Crystal & Case & Method & Remark & Result \\
\hline
reaction Ru(cyclo[CH2CHCHCHCHCH])(cymene)* → Ru(cymene)* + cyclo[CH2CHCHCHCHCH]* on Ru(10-11) & cymene: p-cymene & r2SCAN+rVV10//rev-vdW-DF2 & this method puts whole depositions too far uphill & reaction energy at infinite separation of the adsorbed species -0.40 eV \\
the reaction CH2CHCH2O* + O* → CHCHCH2O* + OH* on Co(0001) & - & optB88-vdW//rev-vdW-DF2 & not checked against measurements & reaction energy at infinite separation of the adsorbed species 0.40 eV \\
reaction Ir(MeCp)* + H* → Ir* + MeCpH* on Ir(111) & MeCpH: 1-methylcyclopentadiene & rev-vdW-DF2 & this method puts whole depositions too far uphill & reaction energy at infinite separation of the adsorbed species 1.05 eV \\
the reaction CO* → C* + O* on Rh(211) precovered with 7.5 O per nm² & 1.07 nm² cell & RPBE//rev-vdW-DF2 & not checked against measurements; the layer rearranges into a higher form than its reference, and a lower one may exist & reaction energy at infinite separation of the adsorbed species 1.55 eV \\
the reaction Ti(N(CH3)2)2Cl2* → Ti(N(CH3)2)2Cl* + Cl* on Si-terminated C54-TiSi2(111) & - & rev-vdW-DF2 & this method puts whole depositions too far uphill & reaction energy at infinite separation of the adsorbed species 0.47 eV \\
the reaction chain-C6* → CCCCC* + C* on Si-terminated CoSi2(111) & chain-C6: a chain of bare carbon atoms & optB88-vdW//rev-vdW-DF2 & not checked against measurements; the surface itself rearranges & reaction energy at infinite separation of the adsorbed species 0.83 eV \\
surface reaction SiH4* + I* ⟶ SiH3* + HI* on the Mo(111) slab & - & optB88-vdW//rev-vdW-DF2 & not checked against measurements & reaction energy at infinite separation of the adsorbed species 0.86 eV \\
hydroxylated α-Al2O3(0001), with 15.3 bridging OH per nm² & reaction O-H* + O-SiH2Cl* → (O)2SiH2* + HCl (later ligand exchange; following O-H* + SiH2Cl2 → O-SiH2Cl* + HCl; the grafted Si is bonded to one O of the surface), 1.37 nm² cell & HSE06-D3(BJ)//r2SCAN+rVV10 & not checked against measurements & energy of reaction to the separated products 0.80 eV; reaction energy, final state = products on the surface before desorption 0.43 eV; desorption energy E_des (gaseous product) 0.37 eV \\
SiIN(CH3)2(a) → N(CH3)2(a) + SiI(a) at the Si-terminated NbSi2(10-12) surface & - & optB88-vdW//rev-vdW-DF2 & not checked against measurements; a pose with a barely broken bond is lower & reaction energy at infinite separation of the adsorbed species -0.36 eV \\
rearrangement of Ti(NH3)F2* into Ti(NH2)(HF)F* on the N/Ti termination of TiN(100) & - & rev-vdW-DF2 & this method puts whole depositions too far uphill & reaction energy at infinite separation of the adsorbed species 1.37 eV \\
α-cristobalite SiO2(101) with 4.9 single silanols per nm² & reaction O-Zr(C5H5)(NMe2)2* → O-ZrH(C5H5)(NMe2)* + MeN=CH2 (β-hydride elimination; following O-H* + ZrCp(NMe2)3 → O-Zr(C5H5)(NMe2)2* + HNMe2; the grafted Zr is bonded to one O of the surface), 1.63 nm² cell & r2SCAN+rVV10 & not checked against measurements & energy of reaction to the separated products 2.45 eV; best-site reaction energy, products separated 2.35 eV; reaction energy, final state = products on the surface before desorption 1.76 eV; desorption energy E_des (gaseous product) 0.69 eV \\
surface reaction MoO(NH2)Cl4(ads) + H(ads) → MoO(NH2)Cl3(ads) + HCl(ads) on Mo/N-terminated β-Mo2N(001) & - & optB88-vdW//rev-vdW-DF2 & this method puts whole depositions too far uphill & reaction energy at infinite separation of the adsorbed species -0.55 eV \\
cleavage of Rh(CH2CHCH)(CO)2* into Rh(CO)2* and CH2CHCH* on MnP-type RhSi(011) terminated by Si (axis convention b < a < c) & - & RPBE//rev-vdW-DF2 & this method puts whole depositions too far uphill & reaction energy at infinite separation of the adsorbed species -0.56 eV \\
amorphous HfO2 surface bearing 6.7 OH groups per nm² & reaction [C4H4N]* + Hf(NMe2)4 → NMe2* + [C4H4N]Hf(NMe2)3 (Hf(NMe2)4 = tetrakis(dimethylamido)hafnium) at a full inhibitor layer of pyrrole (bound by pyrrole + OH* → C4H4N* + H2O; 3.3 per nm²), less one molecule per cell,, simulation cell cross-section 1.19 nm² & HSE06-D3(BJ)//r2SCAN+rVV10 & not checked against measurements; one patch of a glass that a learned potential made & reaction energy to the adsorbed products, relative to the separated reactants -0.81 eV; energy of the separated products relative to the separated reactants 0.01 eV \\
a-Si2N2O surface with 1.7 NH2 nm⁻², 3.4 OH nm⁻² and 3.4 NH nm⁻² & reaction N-H* + BCl3 → N-BCl2* + HCl, simulation cell cross-section 1.18 nm² & r2SCAN+rVV10 & not checked against measurements; its edge-sharing tetrahedra may be unusually reactive; one patch of a glass that a learned potential made; the slab has a lower form & energy of the separated products relative to the separated reactants -0.43 eV \\
surface reaction WOCl4* + Si* ⟶ WOCl3* + SiCl* on the W(110) slab & - & rev-vdW-DF2 & this method puts whole depositions too far uphill & reaction energy at infinite separation of the adsorbed species -0.52 eV \\